Simulation summary

1. cyclo[CH(SiI)CHCHCHCH] adsorbed on Sc/Si-terminated ScSi(010) (axes c < a < b): rev-vdW-DF2 (remark: some starts fell apart, so it may be short-lived) shortest bond from adsorbate I to surface Sc 3.01 Å, shortest bond from adsorbate Si to surface Si 2.70 Å, shortest bond from adsorbate Si to surface Sc 2.75 Å, I-Si bond length within the adsorbate 2.83 Å, Si-C bond length within the adsorbate 2.02 Å, longest C-C bond length within the adsorbate 1.48 Å